r2SCAN run on Sc₄MgZr (space group C2/m) finished: electrons per atom (filled shells, Sc 3d) = 1.9, band centre from the Fermi level (filled shells, Sc 3d) = -0.87 eV, electrons per atom (filled shells, Zr 4d) = 3.4, band centre from the Fermi level (filled shells, Zr 4d) = -0.95 eV
r2SCAN+rVV10 run on ordered Cs₃AuI₀.₅Cl₁.₅ (space group C2/m) finished: electrons per atom (filled shells, Cs 5p) = 6.0, band centre from the valence band top (filled shells, Cs 5p) = -7.36 eV, electrons per atom (filled shells, Au 5d) = 10, band centre from the valence band top (filled shells, Au 5d) = -1.05 eV, electrons per atom (filled shells, I 5p) = 5.7, band centre from the valence band top (filled shells, I 5p) = -0.89 eV
r2SCAN+rVV10 run on RbCr₃Te₅ (space group C2/m) finished: electrons per atom (filled shells, Rb 4p) = 6.0, band centre from the valence band top (filled shells, Rb 4p) = -12.31 eV, electrons per atom (filled shells, Cr 3d) = 4.8, band centre from the valence band top (filled shells, Cr 3d) = -2.58 eV, electrons per atom (filled shells, Te 5s) = 1.8, band centre from the valence band top (filled shells, Te 5s) = -11.45 eV
r2SCAN run on Ca₄PtAgAu₂ (space group R3̄m) finished: electrons per atom (filled shells, Pt 5d) = 9.5, band centre from the Fermi level (filled shells, Pt 5d) = -2.83 eV, electrons per atom (filled shells, Ag 4d) = 9.9, band centre from the Fermi level (filled shells, Ag 4d) = -5.16 eV, electrons per atom (filled shells, Au 5d) = 9.8, band centre from the Fermi level (filled shells, Au 5d) = -4.81 eV
r2SCAN+U run on Na₂CrSiO₄(CO₃) (space group P2₁/m) finished: electrons per atom (filled shells, O 2p) = 4.9, band centre from the valence band top (filled shells, O 2p) = -3.19 eV
r2SCAN run on ScNiPdZn (space group F4̄3m) finished: electrons per atom (filled shells, Zn 3d) = 10, band centre from the Fermi level (filled shells, Zn 3d) = -7.23 eV
r2SCAN run on Mg3Ag3Ga2 (space group P-62m) finished: electrons per atom (filled shells, Ag 4d) = 9.8, band centre from the Fermi level (filled shells, Ag 4d) = -5.23 eV, electrons per atom (filled shells, Ga 4s) = 1.6, band centre from the Fermi level (filled shells, Ga 4s) = -6.44 eV, electrons per atom (filled shells, Ga 4p) = 3.2, band centre from the Fermi level (filled shells, Ga 4p) = -2.89 eV
r2SCAN+rVV10 run on In₂NbCl₆ (space group P2₁/c) finished: electrons per atom (filled shells, In 5s) = 1.9, band centre from the valence band top (filled shells, In 5s) = -3.00 eV, electrons per atom (filled shells, In 5p) = 0.7, electrons per atom (filled shells, Nb 4d) = 3.5, electrons per atom (filled shells, Cl 3p) = 5.3, band centre from the valence band top (filled shells, Cl 3p) = -4.01 eV
r2SCAN run on Ba₃RhPt₆B₂ (space group R3̄m) finished: electrons per atom (filled shells, B 2p) = 2.6, band centre from the Fermi level (filled shells, B 2p) = -5.10 eV
r2SCAN run on YSc3 (space group Imm2) finished: electrons per atom (filled shells, Y 4d) = 2.3, band centre from the Fermi level (filled shells, Y 4d) = -1.11 eV, electrons per atom (filled shells, Sc 3d) = 1.8, band centre from the Fermi level (filled shells, Sc 3d) = -0.89 eV
r2SCAN run on RhGeO4 (space group Cmmm) finished: electrons per atom (filled shells, O 2p) = 4.9, band centre from the Fermi level (filled shells, O 2p) = -4.23 eV
r2SCAN+rVV10 run on C₁₀H₁₂N₄O (space group P2/c) finished: electrons per atom (filled shells, C 2p) = 2.7, band centre from the valence band top (filled shells, C 2p) = -5.39 eV, electrons per atom (filled shells, H 1s) = 0.6, band centre from the valence band top (filled shells, H 1s) = -7.32 eV, electrons per atom (filled shells, O 2p) = 5.0, band centre from the valence band top (filled shells, O 2p) = -5.11 eV
r2SCAN run on Ca₂AlVO₆ (space group C2/m) finished: electrons per atom (filled shells, Al 3p) = 0.6, band centre from the valence band top (filled shells, Al 3p) = -4.28 eV, electrons per atom (filled shells, V 3d) = 2.9, band centre from the valence band top (filled shells, V 3d) = -4.04 eV, electrons per atom (filled shells, O 2p) = 5.1, band centre from the valence band top (filled shells, O 2p) = -2.53 eV
r2SCAN+U+rVV10 run on Ba₂FeO₃Br (space group P4/nmm) finished: electrons per atom (filled shells, Ba 5p) = 5.9, band centre from the valence band top (filled shells, Ba 5p) = -10.75 eV, electrons per atom (filled shells, Fe 3d) = 5.8, band centre from the valence band top (filled shells, Fe 3d) = -5.17 eV, electrons per atom (filled shells, O 2p) = 5.3, band centre from the valence band top (filled shells, O 2p) = -1.73 eV
r2SCAN run on Pd2Pt5In (space group Pbam) finished: electrons per atom (filled shells, In 5p) = 2.1, band centre from the Fermi level (filled shells, In 5p) = -4.40 eV
r2SCAN run on Mg₃Ni₆Si₂ (space group Im3̄m) finished: electrons per atom (filled shells, Ni 3d) = 9.0, band centre from the Fermi level (filled shells, Ni 3d) = -2.04 eV, electrons per atom (filled shells, Si 3p) = 3.4, band centre from the Fermi level (filled shells, Si 3p) = -4.43 eV
r2SCAN+rVV10 run on Rb₂CaPaTe₄ (space group P2/m) finished: electrons per atom (filled shells, Rb 4p) = 6.0, band centre from the valence band top (filled shells, Rb 4p) = -11.72 eV, electrons per atom (filled shells, Pa 6d) = 2.5, electrons per atom (filled shells, Pa 5f) = 1.8, band centre from the valence band top (filled shells, Pa 5f) = -0.69 eV, electrons per atom (filled shells, Te 5s) = 1.7
r2SCAN run on EuCrO4 (space group I41/amd) finished: electrons per atom (filled shells, Eu 5d) = 1.0, band centre from the Fermi level (filled shells, Eu 5d) = -5.12 eV, electrons per atom (filled shells, Eu 4f) = 6.5, band centre from the Fermi level (filled shells, Eu 4f) = -0.49 eV, electrons per atom (filled shells, Cr 3d) = 3.9, band centre from the Fermi level (filled shells, Cr 3d) = -5.93 eV
r2SCAN run on Ir₂InB (space group Imm2) finished: electrons per atom (filled shells, Ir 5d) = 7.9, band centre from the Fermi level (filled shells, Ir 5d) = -3.33 eV, electrons per atom (filled shells, In 5s) = 1.0, band centre from the Fermi level (filled shells, In 5s) = -6.82 eV, electrons per atom (filled shells, In 5p) = 2.1, band centre from the Fermi level (filled shells, In 5p) = -4.33 eV
r2SCAN run on Zr₂TiPd₄P₄ (space group Pm) finished: electrons per atom (filled shells, P 3p) = 3.8, band centre from the Fermi level (filled shells, P 3p) = -4.28 eV
r2SCAN+rVV10 run on Ba2LaAl2As4 (space group C2/m) finished: electrons per atom (filled shells, As 4s) = 1.6, band centre from the Fermi level (filled shells, As 4s) = -11.49 eV, electrons per atom (filled shells, As 4p) = 4.2, band centre from the Fermi level (filled shells, As 4p) = -3.51 eV
r2SCAN+rVV10 run on C₁₆H₁₄Cu₂I₂S₂ (space group P1̄) finished: electrons per atom (filled shells, I 5p) = 5.5, band centre from the valence band top (filled shells, I 5p) = -2.70 eV
r2SCAN run on Ti₁₂InSn₃ (space group Pmmm) finished: electrons per atom (filled shells, Ti 3d) = 2.9, band centre from the Fermi level (filled shells, Ti 3d) = -1.32 eV, electrons per atom (filled shells, In 5s) = 1.2, band centre from the Fermi level (filled shells, In 5s) = -6.37 eV, electrons per atom (filled shells, In 5p) = 2.9, band centre from the Fermi level (filled shells, In 5p) = -2.29 eV
r2SCAN run on G-phase Ta₆Co₁₆Si₇ finished: electrons per atom (filled shells, Ta 5d) = 4.0, band centre from the Fermi level (filled shells, Ta 5d) = -2.90 eV, electrons per atom (filled shells, Co 3d) = 7.9, band centre from the Fermi level (filled shells, Co 3d) = -2.43 eV, electrons per atom (filled shells, Si 3p) = 3.1, band centre from the Fermi level (filled shells, Si 3p) = -4.78 eV